Calculated properties

Task: estimate the r2SCAN-D4/SMD//B3LYP-D4 result for aqueous-phase Si–O bond scission via O-attack of NH2OH on the SiO2 model cluster Si(OSiH3)2F-OSiH3 (associative attack at 1 molar etchant, with 3 more water molecules included explicitly) (remark: this method missed its lab check; in ωB97M-V/SMD it lies below a neighboring minimum, so is no barrier from that side).
Answer: Gibbs energy of the second transition state relative to the separated reactants (H transfer, 25 °C) 58.9 kJ/mol and Gibbs energy of the third transition state relative to the separated reactants (Si-O breaks, 25 °C) 71.1 kJ/mol

Task: estimate the HSE06-D3(BJ)//r2SCAN+rVV10 with a ωB97M-V cluster correction result for the reaction N-SiH2(NHtBu)* + NH2 → N-SiH(NHtBu)* + NH3 (hydrogen abstraction by a radical; following N-H* + SiH2(NHtBu)2 → N-SiH2(NHtBu)* + tBuNH2; the grafted Si is bonded to one NH of the surface) on β-Si3N4(0001) slab with 6.0 NH2 and 6.0 NH surface sites per nm² (1.50 nm² supercell) (remark: not checked against measurements).
Answer: reaction energy (from the separated reactants to the separated products) -0.73 eV, reaction energy (from the separated reactants to the adsorbed products, before desorption) -0.99 eV and desorption energy of the gaseous product 0.26 eV

Q: What does transition-state theory on ωB97M-V//r2SCAN+rVV10 give for the reaction O-Mn(EtCp)* + HCOOH → O-Mn(O2CH)* + EtCpH (co-reactant's ligand exchange; following O-H* + Mn(EtCp)2 → O-Mn(EtCp)* + EtCpH; the grafted Mn is bonded to one O and one OH of the surface) on α-cristobalite SiO2(101) surface with a single-silanol density of 4.9 nm⁻² (1.63 nm² surface cell) (remark: r2SCAN+rVV10 missed its lab check on barriers)?
A: The log10 of the rate of crossing the barrier in s⁻¹ (from the gas at 1 Torr, per free site, 300 °C) is 4.5, the log10 of the rate of crossing the barrier in s⁻¹ (from the gas at 1 Torr, per free site, 400 °C) is 4.0, the log10 of the rate constant of crossing the barrier in s⁻¹ (from the adsorbed state, 100 °C) is 5.3, the log10 of the rate constant of crossing the barrier in s⁻¹ (from the adsorbed state, 200 °C) is 7.0, the log10 of the rate constant of crossing the barrier in s⁻¹ (from the adsorbed state, 300 °C) is 8.0 and the log10 of the rate constant of crossing the barrier in s⁻¹ (from the adsorbed state, 400 °C) is 8.8.

Q: What does ωB97M-V/C-PCM//B3LYP-D4 give for the silicon nitride wet-etch step in which H2O cleaves the Si-N bond of the model cluster Si(NH2)2(OH)-NHSiH3 in aqueous solution (associative pathway in pure water, 4 extra explicit H2O) (remark: this method missed its lab check; the change with temperature is unreliable; ωB97M-V's Si-N barriers are far below those from measured etch rates)?
A: The log10 of the Eyring rate per bond in s⁻¹ (80 °C, in pure water) is 0.7 and the log10 of the Eyring rate per bond in s⁻¹ (160 °C, in pure water) is 1.1.

Task: estimate the PBEsol ΔSCF on r2SCAN+rVV10 geometries result for a surface Ta atom (bonded to H and 10 Ta; level with the adsorbate-free surface's top heavy atom; one of 2 alike) beside reacted MgCp2 (split into C10H8Mg (on Ta) and 2 × H (on Ta)) on clean Ta(110) surface (adsorbed at an areal density of 0.81/nm²) (remark: its lab check passed, but had no case like this; other products may be lower).
Answer: core-level Ta 4f7/2 binding energy (from the Fermi level, calibrated to one measured line) 21.91 eV and core-level Ta 4f7/2 binding-energy shift (relative to the substrate's own line) 0.35 eV

Task: estimate the HSE06 on r2SCAN geometries result for an O atom (bonded to 3 In and 1 Zn; 2.59 Å from the defect) at an O vacancy with one H 2.0 Å away (charge -1; as H on metal; the missing O was bonded to 1 In, 1 Ga and 1 Zn; the metals nearest to the vacant site are Zn at 1.6 Å, Ga at 1.7 Å, In at 2.3 Å, Zn at 3.4 Å and In at 3.4 Å) in amorphous indium gallium zinc oxide with an atomic ratio of In:Ga:Zn = 5:1:6 (remark: such values missed their lab check; a learned potential made the glass; it may ionize in a larger cell; metals trap two of the electrons, and in HSE06 such forms are almost never as stable as charge +1).
Answer: quadrupole coupling C_Q of ¹⁷O -3.37 MHz

Task: estimate the LAK on r2SCAN geometries result for the F-43m phase of AlAs with Si-for-Al substitution at 6.25% of the Al positions (doping level 1.4×10²¹ cm⁻³) (neutral dopants on a regular lattice, r2SCAN cell of the dopant-free crystal, SOC off) (remark: the same calculation in HSE06 missed its lab check).
Answer: calculated change in the band gap on doping (between the host-like band edges) -0.036 eV

Q: What does r2SCAN+rVV10 give for a bilayer of GaSe-type In2SeTe (Se-In-In-Te from the bottom) midway between AbbA BccB and AbbA CaaC stacking (site order: bottom to top, uppercase = anion) (remark: not checked against measurements)?
A: The energy relative to AbbA BccB stacking is 21.96 meV per unit cell, the interlayer spacing between the facing atomic planes is 3.395 Å and the electrostatic potential step (vacuum above minus below) is 524.3 mV.

Q: What does r2SCAN give for a Zn atom (bonded to 3 O; 3.92 Å from the defect) at an O vacancy (charge +2; the missing O was bonded to 2 Ga and 1 Zn; nearest metals Ga at 2.3 Å, Zn at 2.3 Å, Ga at 2.4 Å, Ga at 3.1 Å and Ga at 3.4 Å) in amorphous GaZnO_x (Ga/Zn = 2/1) (remark: not checked against measurements; a learned potential made the glass; without the cell's charged background, about 0.2 eV higher per unit of positive charge; with the core hole its sign may differ)?
A: The initial-state Zn 1s binding-energy shift (relative to its element's mean in the defect-free film) is 0.92 eV and the initial-state Zn 1s binding-energy shift (relative to the same atom without the defect) is 0.14 eV.

Task: estimate the TASK result for a vacant In site near the interface of Al2O3 with In-terminated InP(001) (3.5 Å into the InP from interface 1, the upper cation-terminated (001) face of InP against Al2O3, site bonded to 4 P) (remark: one site in one model; shallow levels aren't counted; the defect moves or rebonds away from this site).
Answer: stable charge with the Fermi level at the VBM of InP 1 e and stable charge with the Fermi level at the CBM of InP -3 e

Task: estimate the r2SCAN+rVV10 result for a surface Zn atom (bonded to 3 O, and to P of the adsorbate; 1.4 Å below the adsorbate-free surface's top heavy atom) beside intact adsorbed PH3 on hydroxyl-terminated wurtzite ZnO(0001) with bridging OH at a surface density of 5.6 nm⁻² (adsorbed at an areal density of 0.92/nm²) (remark: the slab has an unscreened polarization field; a bond of the surface opens).
Answer: shortest bond length Zn-O 1.93 Å, longest bond length Zn-O 1.94 Å and bond length Zn-P (to the adsorbate) 2.44 Å

Q: What does LAK on r2SCAN geometries give for an H atom (neighbours In at 1.81 Å (which has 4 O), In at 2.00 Å (5 O); nearest O at 2.56 and 2.73 Å) at an O vacancy with one H 2.8 Å away (charge -1; as H on metal; the missing O was bonded to 2 In and 1 Zn; the metals nearest to the vacant site are In at 1.8 Å, Zn at 1.9 Å, In at 2.5 Å, Zn at 2.7 Å and In at 3.6 Å) in amorphous InZnO_x (In/Zn = 5/1) (remark: such values missed their lab check, which had only other elements; a learned potential made the glass; it may ionize in a larger cell; metals trap two of the electrons, and in HSE06 such forms are almost never as stable as charge +1)?
A: The quadrupole coupling C_Q of ²H is 0.076 MHz and the field-gradient asymmetry η is 0.05.